Calculated properties

short-circuited TiN(111)/ZrO2(001)/TiN(111) capacitor with a polar Pca2_1 film and Ti-terminated electrodes, 8 cation planes thick, rock-salt TiN strained to fit the film, abrupt single-domain model, polarization counted from cubic fluorite, with 1/2 O added and 1/2 H added for each outermost cation at its top interface, polarized away from the top interface; RPBE on r2SCAN+rVV10 geometries (remark: not checked against measurements; a band edge is near the Fermi level in r2SCAN+rVV10, so carriers may spill into the film; electrons in the film probably pin an interface's barrier; a band edge is near the Fermi level in r2SCAN+rVV10, so carriers may spill into the film in the reference capacitor; electrons in the film probably pin an interface's barrier in the reference capacitor); shift of the top interface's electron barrier from the stoichiometric interface's -0.01 eV
short-circuited RuO2(100)/Hf0.5Zr0.5O2(001)/RuO2(100) capacitor with a polar Pca2_1 film and O-terminated electrodes, 8 cation planes thick, ordered alloy, rutile RuO2 strained to fit the film, abrupt single-domain model, polarization counted from cubic fluorite, with 1/2 O added for each outermost cation at its top interface, polarized toward the top interface; PBEsol on r2SCAN+rVV10 geometries (remark: not checked against measurements; sensitive to spin in the reference capacitor; the reference film became distorted at an interface); shift of the top interface's electron barrier from the stoichiometric interface's 1.79 eV
short-circuited TaN(111)/Hf0.5Zr0.5O2(001)/TaN(111) capacitor with a polar Pca2_1 film and Ta-terminated electrodes, 8 cation planes thick, ordered alloy, rock-salt TaN strained to fit the film, abrupt single-domain model, polarization counted from cubic fluorite, with 1/2 F added for each outermost cation at its top interface, polarized away from the top interface; RPBE on r2SCAN+rVV10 geometries (remark: not checked against measurements; an electrode reconstructed; an electrode reconstructed in the reference capacitor); shift of the top interface's electron barrier from the stoichiometric interface's 0.30 eV
MFM capacitor at V = 0 (film: Pca21 ZrO2 (001), both electrodes: W (110)), 8 cation planes thick, bcc W strained to fit the film, abrupt single-domain model, polarization counted from cubic fluorite, with 1/2 N added for each outermost cation at its top interface, polarized toward the top interface; RPBE on r2SCAN+rVV10 geometries (remark: not checked against measurements); shift of the top interface's electron barrier from the stoichiometric interface's -0.43 eV
MFM capacitor at V = 0 (film: Pca21 HfO2 (111), both electrodes: Ru (0001)), 6 cation planes thick, hcp Ru strained to fit the film, abrupt single-domain model, polarization counted from cubic fluorite, with 1/2 O removed for each outermost cation at its top interface, polarized toward the top interface; r2SCAN+rVV10 (remark: not checked against measurements); shift of the top interface's electron barrier from the stoichiometric interface's -0.49 eV
ferroelectric orthorhombic (Pca2_1) Hf0.5Zr0.5O2(001) sandwiched between RuAl(110) electrodes under short-circuit conditions, 8 cation planes thick, ordered alloy, CsCl-type RuAl strained to fit the film, abrupt single-domain model, polarization counted from cubic fluorite, with 1/2 N added for each outermost cation at its top interface, polarized toward the top interface; TASK on r2SCAN+rVV10 geometries (remark: not checked against measurements); shift of the top interface's electron barrier from the stoichiometric interface's -0.33 eV
MFM capacitor at V = 0 (film: Pca21 HfO2 (001), both electrodes: W (110)), 8 cation planes thick, bcc W strained to fit the film, abrupt single-domain model, polarization counted from cubic fluorite, with 1 O removed for each outermost cation at its top interface, polarized toward the top interface; r2SCAN+rVV10 (remark: not checked against measurements); shift of the top interface's electron barrier from the stoichiometric interface's -1.68 eV
short-circuited TiN(111)/HfO2(001)/TiN(111) capacitor with a polar Pca2_1 film and Ti-terminated electrodes, 8 cation planes thick, rock-salt TiN strained to fit the film, abrupt single-domain model, polarization counted from cubic fluorite, with 1 O removed for each outermost cation at its top interface, polarized toward the top interface; RPBE on r2SCAN+rVV10 geometries (remark: not checked against measurements; electrons in the film probably pin an interface's barrier); shift of the top interface's electron barrier from the stoichiometric interface's -0.87 eV
MFM capacitor at V = 0 (film: Pca21 ZrO2 (001), both electrodes: Mo (110)), 8 cation planes thick, bcc Mo strained to fit the film, abrupt single-domain model, polarization counted from cubic fluorite, with 1 O added for each outermost cation at its top interface, polarized away from the top interface; TASK on r2SCAN+rVV10 geometries (remark: not checked against measurements); shift of the top interface's electron barrier from the stoichiometric interface's 0.37 eV
shorted thin-film capacitor of wurtzite-structured Al0.67Sc0.33N(0001) with Ti-terminated TiN(111) as top and bottom electrodes, 8 cation planes thick, ordered alloy with zigzag chains of the rarer cation, rock-salt TiN strained to fit the film, single domain, with 1/3 F added for each outermost cation at its top interface, polarized away from the top interface; r2SCAN+rVV10 (remark: not checked against measurements; the electrode is strained by up to 5.6%; an interface reacted; a band edge is near the Fermi level in r2SCAN+rVV10, so carriers may spill into the film); shift of the top interface's electron barrier from the stoichiometric interface's -0.44 eV
MFM capacitor at V = 0 (film: Pca21 Hf0.5Zr0.5O2 (001), both electrodes: Mo (110)), 8 cation planes thick, ordered alloy, bcc Mo strained to fit the film, abrupt single-domain model, polarization counted from cubic fluorite, with Ta in place of all the outermost cations and 1/2 O added for each outermost cation at its top interface, polarized toward the top interface; LDA on r2SCAN+rVV10 geometries (remark: not checked against measurements); shift of the top interface's electron barrier from the stoichiometric interface's -0.09 eV
Pt(111)/wz-AlN(0001)/Pt(111) heterostructure under short-circuit conditions, 8 cation planes thick, fcc Pt strained to fit the film, abrupt single-domain model, with 1/3 N removed and 1/3 O added for each outermost cation at its top interface, polarized away from the top interface; RPBE on r2SCAN+rVV10 geometries (remark: not checked against measurements; an electrode reconstructed; an electrode reconstructed in the reference capacitor); shift of the top interface's electron barrier from the stoichiometric interface's -0.09 eV